Ca5Au2Sb (I4/mcm) by r²SCAN => normalized volume derivative of the magnetic moment, (V/M)(dM/dV) -0.49, bulk modulus under hydrostatic loading 38.4 GPa
Ti2MnF9 (C2/m) by r2SCAN+U => normalized volume derivative of the magnetic moment, (V/M)(dM/dV) 0.03, bulk modulus under hydrostatic loading 89.9 GPa
Ag3InF7 (Cm) by r²SCAN => normalized volume derivative of the magnetic moment, (V/M)(dM/dV) 0.07, bulk modulus under hydrostatic loading 59.0 GPa
PdCo2 (Pnma) by r²SCAN => normalized volume derivative of the magnetic moment, (V/M)(dM/dV) 0.25, bulk modulus under hydrostatic loading 191 GPa